Simulation summary

orthorhombic SnInCuS4 (Imma) by derived from the RPA on formation and cohesion (on r2SCAN's orbitals) -> formation energy per sulfur atom in the random phase approximation -1.08 eV
tetragonal SnBeCu2S4 (I-42m) by derived from the RPA on formation and cohesion (on r2SCAN's orbitals) -> formation energy per sulfur atom in the random phase approximation -1.31 eV
trigonal ScCuS2 (P3m1) by derived from the RPA on formation and cohesion (on r2SCAN's orbitals) -> formation energy per sulfur atom in the random phase approximation -2.95 eV
SrAu2SnS4 (I222) by derived from the RPA on formation and cohesion (on r2SCAN's orbitals) -> formation energy per sulfur atom in the random phase approximation -1.59 eV